Simulation summary

r2SCAN gives Al-doped Rh Σ5 (210)[001] symmetric tilt grain boundary (fcc) (most compressed Rh substitutional site, solute coverage 1/0.81 nm⁻²) (remark: this method missed its lab check) a segregation energy relative to a substitutional site in bulk Rh (negative = favorable segregation) of -0.08 eV.